{"compound": "rock-salt zirconium(III) nitride", "space_group": "Fm-3m", "measured": "superconducting temperature = 10.7 K (NaCl structure, approximate)", "method": "isotropic Eliashberg theory in PBEsol", "isotropic Eliashberg Tc [K]": 8.4}
{"compound": "CuCd3AlTe5", "space_group": "P1", "method": "HSE06 with spin-orbit coupling", "computed E_gap [eV]": 1.45}
{"compound": "Cr3Te2Se2", "space_group": "P-3m1", "method": "r2SCAN+rVV10", "formation energy per atom [eV per atom]": -0.58}
{"compound": "CaBiF6", "space_group": "R-3", "method": "HSE06 with independent particles, at long wavelengths", "Δn(ω→0) (IPA on HSE06 bands)": 0.009, "static refractive index (HSE06, independent-particle approximation)": 1.52}
{"compound": "CaCo5O10", "space_group": "C2/c", "method": "r2SCAN+U", "bulk modulus B0 [GPa]": 69}
{"compound": "α-molybdenum(IV) telluride", "method": "perturbation theory (r2SCAN)", "ε_inf specified in the AMSET settings": 15.3}
{"compound": "Nb9V", "space_group": "R-3m", "method": "DFT-r2SCAN", "largest atom-resolved magnetic moment [μB]": 1.52, "magnetization [T]": 0.00, "magnitude of the spin polarization at the Fermi level [%]": 0.00, "energy of the lowest non-ferromagnetic order relative to the ferromagnetic state [meV per magnetic atom]": -17}
{"compound": "Ti3Al2O", "space_group": "P4_132", "method": "anisotropic Eliashberg theory in r2SCAN", "superconducting transition temperature from anisotropic Eliashberg theory in r2SCAN, including any correction for spin-orbit coupling [K]": 0.1}
{"compound": "NiV(PO4)2", "space_group": "P2_1/m", "method": "r2SCAN+DMFT at 600 K with no U on the anions", "E(α = 5 μm⁻¹) in DMFT (insulator) [eV]": 2.5, "DMFT-calculated solar absorptivity of the insulator at a film thickness of 200 nm [%]": 31, "α(633 nm) from DMFT [per μm]": 1.1, "R(633 nm) from DMFT [%]": 13}
{"compound": "NaNbO2", "space_group": "P6_3/mmc", "method": "Boltzmann equation in r2SCAN", "r2SCAN BTE coherent share of κ_lat at 300 K [%]": 0.00, "ratio of largest to smallest principal lattice thermal conductivity at 300 K from the phonon Boltzmann equation at the r²SCAN level": 4.79, "κ_lat along the lowest-conductivity axis (T = 300 K, r²SCAN) [W/(m K)]": 8.70, "mean relative spectral width of the phonon modes at 300 K from Boltzmann transport theory at the r²SCAN level [%]": 0.90, "lattice thermal conductivity (κxx + κyy + κzz)/3 at 300 K (r2SCAN, BTE) [W/(m K)]": 30.60}
{"compound": "Li2BeSiS4", "space_group": "P-42c", "method": "DFT-r2SCAN", "crystal density [g/cm³]": 2.11, "E_compound − E_competing phases [meV per atom]": 32, "atomization energy per atom [eV per atom]": 4.12}
{"compound": "TbMoN3", "space_group": "I4_1", "method": "DFT-r2SCAN", "bulk modulus B0 [GPa]": 155}
{"compound": "Ca2HBr2F", "space_group": "P4_2/nmc", "method": "r2SCAN+rVV10", "formation energy per atom [eV per atom]": -2.44}
{"compound": "Pb8NiSi6O21", "space_group": "R-3c", "system": "temperature: 300", "method": "Boltzmann equation in PET-OMat, on a structure that the potential relaxed and DFT didn't", "phonon ⟨Γ/ω⟩ at 300 K (MLIP, BTE) [%]": 9.60}
{"compound": "BaPd2Ge2", "space_group": "I4/mmm", "system": "(103) surface", "method": "DFT-PBEsol", "specific surface energy [J/m²]": 0.68}
{"compound": "Mg2SeS", "space_group": "R-3m", "system": "temperature: 300, mass of: Se, mass: 32.1", "method": "Boltzmann equation in PET-MAD, on a structure that the potential relaxed and DFT didn't, with Se's mass set to 32.1", "direction-averaged lattice thermal conductivity κ_lat at 300 K from the phonon BTE with a machine learning potential and one element's atomic mass altered [W/(m K)]": 7.90, "lattice thermal conductivity along the most conductive direction at 300 K from the Boltzmann transport equation (machine-learned potential, atomic mass of one element changed) [W/(m K)]": 8.72, "Boltzmann-transport lattice thermal conductivity κl along the poorest-conducting direction at 300 K from a machine-learned force field after mass substitution on one element [W/(m K)]": 7.48, "MLIP-BTE phonon thermal conductivity anisotropy factor (highest/lowest direction) at 300 K with one element's atomic mass modified": 1.16, "directionally averaged lattice thermal conductivity of the isotopically pure crystal at 300 K from the Boltzmann transport equation using a machine-learned interatomic potential, with a modified mass for one element [W/(m K)]": 8.16, "mean relative phonon linewidth at 300 K (BTE, machine-learning potential, one element's mass changed) [%]": 1.89}